First-principles data

aqueous cleavage of the Ge-H bond of Ge(GeH3)3-H (a cluster model of germanium) by acid hydrolysis with H3O⁺, explicit solvation by 3 extra waters, 1 molar etchant, direct channel, not via an adduct / ωB97M-V/C-PCM//B3LYP-D4 (remark: this method missed its lab check; the change with temperature is unreliable; ωB97M-V's barriers for Ge and SiGe are far above those from measured etch rates) / log10(k_Eyring/s⁻¹) per bond at 80 °C with 1 mol/L etchant: -11.7 / log10(k_Eyring/s⁻¹) per bond at 160 °C with 1 mol/L etchant: -8.8
clean NiO(100), reaction NiCl2(PMe3)* + PMe3(g) → NiCl2(PMe3)2* at a top Ni atom (originally bonded to 5 O), lateral cell area of 1.38 nm² / rev-vdW-DF2//r2SCAN+rVV10 (remark: not checked against measurements) / reaction energy of the ligand uptake step: -0.85 eV
GaAs(110) slab, initially bare, with O surface coverage of 8.9 atoms per square nanometre, lateral cell area of 1.35 nm² / r2SCAN+rVV10 (remark: a rebuilt layer, which a real surface needn't reach) / pre-modification mean Bader charge, lifted surface As bonded to 2 added O: -0.63 e / final mean Bader charge on lifted surface As with 2 bonds to added O: 1.52 e
oxidative addition Mo(CH2CHCHCH2)2(g) + HCl(g) → MoH(CH2CHCHCH2)2Cl(g) / PBE0-D3(BJ)//ωB97X-D3(BJ) (remark: the same calculation in ωB97M-V missed its lab check on transition metals' reaction enthalpies; a species has a lower, rearranged form) / H(products) − H(reactants) at 298 K: -162.0 kJ mol⁻¹
gaseous Fe(iPr-amd)2, name: bis(N,N'-diisopropylacetamidinato)iron / B2GP-PLYP-D3(BJ)//ωB97X-D3(BJ) / triplet–quintet electronic energy gap, E(triplet) − E(quintet): 0.77 eV
an extra Sc atom in porous organosilicate glass (SiCOH) with two methyl groups to three Si, Fermi level at mid-gap / DD-PBE0 on r2SCAN geometries (remark: not checked against measurements; the glass is a bond-switching model; a higher charge may be more stable) / equilibrium charge state: 1 e
InP(110) slab, initially bare, with Br surface coverage of 10.9 atoms per square nanometre, removal of one surface atom as PBr3(g), lateral cell area of 1.47 nm² / HSE06//r2SCAN+rVV10 (remark: not checked against measurements; a rebuilt layer, which a real surface needn't reach; an upper bound) / removal energy at the easiest site found, with any ligands taken from the surface: 2.82 eV
interstitial H in a non-crystalline In-W-Zn mixed oxide (In:W:Zn = 3:1:2 by moles of metal), model 2 (155 atoms/cell), Fermi level at EC, reservoir ½H2 / HSE06 (remark: a learned potential made the glass; the activation energy is too high, to judge by measurements on In-Ga-Zn oxides) / ΔEf(min) + ΔEm(long-range) for charge state +1: 0.62 eV
ZrI–I bond-breaking step ZrI2* → ZrI* + I* on Al-terminated D023-ZrAl3(110) / r2SCAN+rVV10//rev-vdW-DF2 (remark: this method puts whole depositions too far uphill) / ΔrE for separately adsorbed species: 0.12 eV
Pt(111)/w-Al0.67Sc0.33N(0001)/Pt(111) capacitor in short circuit, 8 cation planes thick, ordered alloy with zigzag chains of the rarer cation, fcc Pt strained to fit the film, abrupt single-domain model, with Ta in place of the metal of the electrode's first plane at its top interface, at the bottom electrode / r2SCAN+rVV10 (remark: this method missed its lab check; an electrode reconstructed; includes any change in the interface's bonding) / electron barrier change ΔΦn upon polarization switching (away from the electrode minus toward it): -0.39 eV / effective screening length λ: -0.016 Å
gaseous RuBr2(CO)2, name: dibromodicarbonylruthenium / G0W0@ωB97X-D3(BJ)//ωB97X-D3(BJ) (remark: not checked against measurements) / BE of occupied level 13 (levels counted from the highest, degeneracies grouped): 23.5 eV / BE of occupied level 14 (levels counted from the highest, degeneracies grouped): 36.0 eV
amorphous SiO2 with 4.1 OH per nm², reaction O-H* + O-V(NMe2)3* → (O)2V(NMe2)2* + HNMe2 (later ligand exchange; following O-H* + V(NMe2)4 → O-V(NMe2)3* + HNMe2; the grafted V is bonded to one O of the surface), 1.45 nm² cell / r2SCAN+rVV10 (remark: one patch of a glass that a learned potential made) / transition-state interatomic distance of the H–N bond made in the reaction: 1.30 Å / transition-state interatomic distance of the V–O bond made in the reaction: 3.46 Å / transition-state interatomic distance of the O–H bond broken in the reaction: 1.21 Å / transition-state interatomic distance of the V–N bond broken in the reaction: 1.95 Å / lower bound on ν_imag at the transition state: 750 1/cm
cubic cerium dioxide, Zr replacing Ce / HSE06 / nearest-neighbour Zr–O distance, charge state +3: 2.04 Å / zirconium displacement from the lattice site in the +3 charge state: 0.42 Å / nearest-neighbour Zr–O distance, charge state +2: 2.07 Å / zirconium displacement from the lattice site in the +2 charge state: 0.39 Å / nearest-neighbour Zr–O distance, charge state 0: 2.26 Å / zirconium displacement from the lattice site in the 0 charge state: 0.01 Å
substitutional fluorine impurity (F_O) in amorphous In-Ga-Zn-O of composition In:Ga:Zn = 1:3:2, in place of an O atom that had three Ga nearest neighbors at 1.85, 1.87 and 1.89 Å / DD-PBE0 (remark: a learned potential made the glass; not checked against measurements; one site in one model) / Fermi level, counted upwards from the conduction band minimum, at which the ion takes two electrons and parts into a neutral O vacancy and a distant ion (charge +1): -0.30 eV
SiH2CH3 adsorbate on a Si/Ti-terminated (131) slab of C54-type TiSi2 (bulk axes a < b < c) / rev-vdW-DF2 (remark: this method missed its lab check) / formation energy relative to CH4(g), SiH4(g) and H2(g): -1.29 eV
atomic Cl adsorbed on Si-terminated tetragonal MoSi2(112) precovered with 3.6 (Cp) per nm², simulation cell of 1.65 nm² in the surface plane / rev-vdW-DF2 (remark: the search may have missed a lower arrangement of the layer) / minimum adsorbate–surface Cl–Si distance: 2.14 Å
purple plague (AuAl2) (Fm-3m, #225), Ga diffusion by exchange with a vacancy, Al sublattice, paired with V_Al, rich limits at the elemental references or the onset of spontaneous vacancy formation, other compounds not considered / RPBE on r2SCAN geometries (remark: the same calculation in r2SCAN missed its lab check; diffusion in real samples may be far faster) / activation energy of diffusion with equilibrium vacancies, Au-rich: 1.64 eV / activation energy of diffusion with equilibrium vacancies, Al-rich: 2.27 eV
Si(100)-(2×1), with one H on each dimer atom, band of the bend of SiH bonded to three Si (2 modes per cell) at the reacting site before the step Si-H* + SiMe3(NMe2) → Si-SiMe3* + HNMe2, 1.2 nm² cell / PBEsol (remark: not checked against measurements) / IIR per cell (E ⊥ surface): 0.1 km/mol
baddeleyite (zirconium dioxide), Sr replacing Zr, overall spin moment 0 μB when the defect charge is 0, 1 μB when it is -1, metastable arrangement when it is 0 / r2SCAN (remark: one charge is never the lowest (negative U); such values missed their lab check) / effective phonon energy ħΩ in charge state 0, along the 0/-1 configuration coordinate: 52 meV / effective phonon energy ħΩ in charge state -1, along the 0/-1 configuration coordinate: 33 meV
reaction Ru(cymene)(chd)* → Ru(chd)* + cymene* on Ru(0001) precovered with 3.8 NH per nm², 1.59 nm² cell, chd: 1,3-cyclohexadiene, cymene: p-cymene / optB88-vdW//rev-vdW-DF2 (remark: the same calculation in rev-vdW-DF2 missed its lab check on clean surfaces' barriers; DFT didn't follow the whole path; the saddle is mainly another motion than the bond's breaking) / Ea from the adsorbed reactant: 1.29 eV
clean β-Si3N4(0001) surface, N atom (bonded to 2 C and Ta, and to Si of the surface; N-C 1.49 to 1.50 Å, N-Ta 2.38 Å, N-surface Si 1.85 Å) of intact adsorbed Ta(NMe2)5, 0.67 nm⁻² coverage / HSE06 ΔSCF on r2SCAN+rVV10 geometries (remark: its lab check passed, but had no case like this; the surface is metastable, as it has a lower form; at best metastable, as a reacted form is lower) / N 1s core ionization energy (relative to the vacuum level of the surface with no adsorbate, calibrated using one experimental peak): 404.96 eV / N 1s binding energy shift relative to the substrate peak: 2.30 eV
1T-hafnium disulfide, Au at an interstitial site / HSE06 (remark: a lower state may be missing; a further charge may be stable; this method missed its lab check) / most positive stable charge: 3 e / q_min (lowest stable charge state): 0.00 e
lead (Pb) (Fm-3m, #225), (110) slab, 15.9 Å thick slab, relaxed (1×1) surface, cleaved between atomic layers 1.77 Å apart / r2SCAN / WF: 3.77 eV; vs expt.: Pb (Fm-3m): work function = 4.14 eV (photoelectric)
the second transition state in the aqueous cleavage of the Si-N bond of Si(OH)2F-NHSiH3 (a cluster model of silicon nitride) by water (helped by NH3), 3 further explicit waters, etchant at 1 mol/L, associative path; at this point: H transfer / B3LYP-D4/C-PCM / d(Si–N) for the bond to the leaving group: 1.866 Å / magnitude of the unstable-mode frequency: 1050 1/cm
amorphous In-Zn-O with In:Zn = 1:5, In atom (with a share of the trapped electrons; neighbours O at 2.14, 2.20, 2.33, 2.37 and 2.43 Å; nearest metal Zn at 2.90 Å; 1.94 Å from the defect) at an O vacancy (charge 0; the missing O was bonded to 2 In and 2 Zn; nearest metals Zn at 1.7 Å, In at 1.9 Å, In at 2.3 Å, Zn at 2.3 Å and Zn at 2.9 Å) / r2SCAN (remark: such values missed their lab check, which had only other elements; a learned potential made the glass; it may ionize in a larger cell) / nuclear quadrupole interaction constant C_Q(¹¹⁵In): 121 MHz / EFG asymmetry parameter η: 0.35
a-InGaZnO (In:Ga:Zn = 4:1:1), Zn atom (bonded to 5 O; 3.13 Å from the defect) at an O vacancy holding two H (charge +2; as one H on metal and a hydroxyl; the missing O was bonded to 4 In; nearest metals In at 2.1 Å, In at 2.3 Å, In at 2.5 Å, In at 2.6 Å and Ga at 3.3 Å) / HSE06 on r2SCAN geometries (remark: such values missed their lab check; a learned potential made the glass) / C_Q(⁶⁷Zn): -17.9 MHz
cobalt (Co) (Fm-3m, #225), solute element Sn at the (111)-oriented free surface, unreconstructed vicinal (332) surface, close-packed B-type steps (triangular microfacet), terrace width 11.3 Å, one Sn per 7.3 Å of step length, relative to Sn substituting for a surface Co atom at the terrace center / RPBE on rescaled PBEsol geometries (remark: not checked against measurements) / site energy of the solute embedded in the step edge in place of one cobalt atom: -0.38 eV / site energy for substitution of a top-layer Co atom at the foot of the step: 1.34 eV / site energy as a step-attached adatom (extra Co atom referenced to the bulk): -0.06 eV / terrace adatom site energy E_site (bulk reference for the extra host Co atom): 0.40 eV
hydrogen loss from adsorbed CH3CH2OH (CH3CH2OH* → CH3CH2O* + H*) on the Ir(111) slab carrying 1.9 preadsorbed C5H4Me groups per nm², simulation cell of 1.61 nm² in the surface plane / r2SCAN+rVV10//rev-vdW-DF2 (remark: the same calculation in rev-vdW-DF2 missed its lab check on clean surfaces' barriers; any barrier to entering the layer is left out) / energy of the activated complex relative to the reactant in the gas phase: -0.12 eV
third transition state in the aqueous cleavage of the Si-N bond of SiF2-NH in the ring SiF2NH(SiH2NH)3 (a cluster model of silicon nitride) by OH⁻, 3 further explicit waters, etchant at 1 mol/L, associative path; at this point: H transfer / B3LYP-D4/C-PCM / d(Si–N) for the bond to the leaving group: 1.835 Å / magnitude of the unstable-mode frequency: 312 1/cm
gas-phase abstraction reaction of O atoms with RhH(CO)4 to give Rh(CO)4 and OH / r2SCAN-D4//ωB97X-D3(BJ) (remark: the same calculation in ωB97M-V missed its lab check on transition metals' reaction enthalpies) / H(products) − H(reactants) at 298 K: -156.3 kJ mol⁻¹
HfF4(100), top Hf atom (originally bonded to 6 F) carrying 1 DME (DME = 1,2-dimethoxyethane), 1.52 nm² cell / r2SCAN+rVV10 / QTAIM charge of the Hf atom: 2.93 e / summed ligand Bader charge: 0.21 e / outward displacement of the Hf atom: -0.24 Å / minimum bond length of the Hf atom to the surface: 2.04 Å / CN of Hf to the surface (remaining bonds, excluding ligands): 6
gaseous Y(SiH3)Cl2, name: dichloro(silyl)yttrium / binary-encounter-Bethe (BEB) theory on G0W0 levels//ωB97X-D3(BJ) (remark: not checked against measurements) / total EI cross section (70 eV): 16.5 Å² / total EI cross section (100 eV): 15.4 Å² / total EI cross section (200 eV): 11.6 Å² / total EI cross section (500 eV): 6.52 Å² / total EI cross section (1000 eV): 3.89 Å²